Task: estimate the r²SCAN molecular dynamics result for the tungsten recoil atom in WSe2 (2H polytype, 6-fold Se-coordinated, 150-atom supercell at 0 K, r2SCAN+rVV10 lattice constants, recoil along [-0.32 1 -0.68 -0.47], 16° from the nearest bond direction, impact parameter 0.7 Å to the Se atom 2.4 Å ahead, single trajectory at a 29.7 eV recoil).
Answer: kinetic energy of the struck atom (at 9.15 fs) 26.20 eV, kinetic energy of the struck atom (at 13.53 fs) 21.57 eV, kinetic energy of the struck atom (at 18.46 fs) 14.88 eV, kinetic energy of the struck atom (at 28.35 fs) 6.93 eV, kinetic energy of the struck atom (at 41.4 fs) 5.44 eV and kinetic energy of the struck atom (at 62.58 fs) 5.35 eV

Q: What does r²SCAN molecular dynamics give for the oxygen recoil atom in HfO2 (m-phase (baddeleyite, a < b < c, β = 99°), PKA coordinated by 3 Hf, 192 atoms, T = 0 K, recoil along [-0.48 0.21 1] at 46° to a bonded-neighbour direction, passing 1.1 Å from the O atom 2.5 Å downrange, one trajectory, E_PKA = 88.7 eV) (remark: the pseudopotentials are a few % off in the closest collision)?
A: The kinetic energy of the struck atom (at 27.49 fs) is 2.70 eV, the kinetic energy of the struck atom (at 41.47 fs) is 12.17 eV, the kinetic energy of the struck atom (at 61.79 fs) is 5.23 eV, the kinetic energy of the struck atom (at 92.92 fs) is 0.23 eV, the kinetic energy of the struck atom (at 138.65 fs) is 1.34 eV and the kinetic energy of the struck atom (at 207.67 fs) is 0.10 eV.